Simulation summary

Q: What does r²SCAN give for ordered Hg0.5Zn0.5I2 [C2/c]?
A: The conduction-band effective mass is 0.33 m_e.

Task: estimate the HSE06, on the structure from r2SCAN, of the electrons alone, at long wavelengths result for K4Ba5W7O28 [P-4].
Answer: HSE06 refractive index 1.700 and HSE06 birefringence 0.013

Q: What does GGA-PBEsol give for Sc2RuPt [Fm-3m]?
A: The electrical resistivity at 300 K is 3.6 μΩ·cm.

Q: What does r2SCAN+rVV10 give for cadmium diarsenide (CdAs2) [I4_122]?
A: The 300 K lattice thermal conductivity (LTC) in the lowest-κ direction from r2SCAN Boltzmann transport calculations is 2.73 W/(m·K), the ⟨Γ/ω⟩ (phonon BTE, r2SCAN, 300 K) is 1.8 %, the max/min LTC anisotropy at 300 K (DFT-r2SCAN + BTE) is 2.00, the MFP below which phonons contribute 50% of κ_lat at 300 K (r²SCAN, BTE) is 61.3 nm, the average LTC at 300 K excluding isotope scattering, from r2SCAN Boltzmann transport calculations is 3.67 W/(m·K) and the κL along the highest-κ direction at 300 K (r2SCAN, BTE) is 5.47 W/(m·K).

Task: estimate the r²SCAN result for KIr2P2 [I4/mmm].
Answer: V/N 20.3 Å^3/atom

Q: What does HSE06 with spin-orbit coupling give for LiAuPo [P6_3/mmc]?
A: The energy gap Eg from HSE06 with spin-orbit interaction is 0.00 eV and the topological energy gap from the HSE06 hybrid functional is 0.00 eV.

Task: estimate the rev-vdW-DF2 result for KAs4O6I [P6/mmm].
Answer: formation energy per atom -1.35 eV per atom

Q: What does r²SCAN give for Na2ThF6 [Immm]?
A: The density ρ is 5.05 g cm⁻³ and the cohesive energy Ec is 5.29 eV per atom.

Q: What does r2SCAN+rVV10 give for SrPr4Pt5 [Cmcm]?
A: The current spin polarization P (majority minus minority) is 0.0 %, the root-mean-square band velocity at EF is 5.26 10⁵ m/s, the smallest principal value of the plasma frequency tensor is 1.89 eV, the resistivity scaling figure of merit ρ0 × λ is 16.6 10⁻¹⁶ Ω m², the ρ0λ along the optimal transport axis is 11.1 10⁻¹⁶ Ω m² and the resistivity scaling figure of merit ρ0 × λ (worst axis) is 66.6 10⁻¹⁶ Ω m².

Q: What does GGA-PBEsol give for YRh5 [P6/mmm]?
A: The net magnetization is 0.00 μB/atom.

Q: What does r2SCAN+D4 give for LiYbCl3 [Cmcm]?
A: The net magnetization is 0.00 μB/atom.

Q: What does r²SCAN give for BiScO4 [I4_1md]?
A: The V/N is 13.0 Å^3/atom.

Q: What does r2SCAN+D4 give for Cd2SCl2 [I-4m2]?
A: The density ρ is 4.05 g cm⁻³ and the decomposition energy ΔEd (compound minus competing phases) is 65 meV atom⁻¹.

Q: What does r²SCAN give for Pd4ZnAl3 [Im-3m]?
A: The hyperbolic window width ΔE is 0.00 eV, the C* (CIE L*C*h) is 46, the CIELAB L* is 84, the red–green coordinate a* is 5, the CIE 1976 colour parameter b* is 46 and the minimum plasma frequency over polarization directions is 7.97 eV.

Task: estimate the GGA-PBE result for Li2IrAs [F-43m].
Answer: net magnetization 0.00 μB/atom

Q: What does HSE give for Pb3Pt7Se12 [Cm]?
A: The computed Eg^dir is 1.25 eV and the density ρ is 8.71 g cm⁻³.

Task: estimate the HSE result for lithium nickel oxide (LiNiO2) [P2_1/c].
Answer: V/N 8.2 Å^3/atom

Task: estimate the r2SCAN+D4 result for ammonium tetrafluorogallate (NH4GaF4) [I-4c2].
Answer: formation energy per atom -1.78 eV per atom

Q: What does r2SCAN+rVV10 give for ScO(OH) [Cmc21]?
A: The formation energy per atom is -2.86 eV per atom.
Experimentally, ScO(OH) (orthorhombic) has a formation enthalpy of -1093.3 kJ/mol (298 K).

Q: What does r2SCAN+rVV10 give for MgBe2Cl6 [Ccce]?
A: The formation energy per atom is -1.83 eV per atom.

Q: What does r2SCAN+rVV10 give for Ba2GeSb4S10 [P4_2/mbc] (remark: without LO-TO splitting)?
A: The top zone-centre optical mode is 402 cm^-1.

Q: What does HSE06, on the structure from r2SCAN+rVV10, of the electrons alone, at long wavelengths give for orthorhombic calcium chloride [Pnnm]?
A: The HSE06 birefringence is 0.022 and the HSE06 refractive index is 1.627.
Experimentally, it has a refractive index of 1.52 (at 589 nm, 298 K).

Q: What does PBEsol, harmonic give for rock-salt niobium carbide (element: Nb)?
A: The lowest zone-centre optic phonon wavenumber calculated with PBEsol (negative when imaginary) is 542 cm^-1, the highest Γ-point phonon frequency without LO-TO splitting (PBEsol) is 542 cm^-1, the lowest cell-doubling zone-boundary phonon frequency from PBEsol (imaginary frequencies given as negative) is 115 cm^-1, the largest imaginary phonon frequency from PBEsol (shown as negative, 0 if none) is 0 cm^-1, the ω_max (PBEsol phonons) is 658 cm^-1 and the mean vibrational frequency calculated with the PBEsol functional is 388 cm^-1.
In experiments on it, the zone-centre TO phonon is 17 THz (zone-centre optical mode, TO and LO not distinguished).

Task: estimate the HSE result for ZnAlSbSe [Pmn2_1].
Answer: computed Eg^dir 1.64 eV